First-principles data

Task: estimate the ωB97M-V//PBE0-D3(BJ) result for the gas-phase reaction Mn(SiH3)(CO)5 → Mn(SiH3)(CO)4 + CO (remark: this method missed its lab check).
Answer: Gibbs free energy change of the reaction at 700 K and 1 bar 54 kJ mol⁻¹